Computed values

* Gd6Ni2Sn (Immm): r2SCAN meta-GGA magnetic moment 0.0 μ_B/atom
* tetragonal Ge2 N1 Sc4 (I4/mmm): r2SCAN meta-GGA magnetic moment 0.1 μ_B/atom